Task: estimate the HSE06 result for Na2TlVO4 (space group I-42m).
Answer: calculated bandgap energy 4.4 eV